Simulation summary

- surface reaction N₂H₄(ads) + Br(ads) → NH₂NH(ads) + HBr(ads) on Mo(321): harmonic transition-state theory on optB88-vdW//rev-vdW-DF2 (remark: the same calculation in rev-vdW-DF2 missed its lab check on barriers; a lower path, on which other bonds change too, may exist) log10 of the forward rate constant in s⁻¹ at 200 °C, per site at unit coverages -6.5, log10 of the forward rate constant in s⁻¹ at 300 °C, per site at unit coverages -3.1, log10 of the forward rate constant in s⁻¹ at 400 °C, per site at unit coverages -0.7, log₁₀(k_−1/s⁻¹), reverse step, per site with θ = 1 for each reacting adsorbate, T = 300 °C 9.9
- the reaction CH3C(CH2)O* + O* → CH3C(CH)O* + OH* on Ru(0001): harmonic transition-state theory on RPBE//rev-vdW-DF2 log10 of the forward rate constant in s⁻¹ at 200 °C, per site at unit coverages 3.1, log10 of the forward rate constant in s⁻¹ at 300 °C, per site at unit coverages 5.0, log10 of the forward rate constant in s⁻¹ at 400 °C, per site at unit coverages 6.4, log₁₀(k_−1/s⁻¹), reverse step, per site with θ = 1 for each reacting adsorbate, T = 300 °C 5.0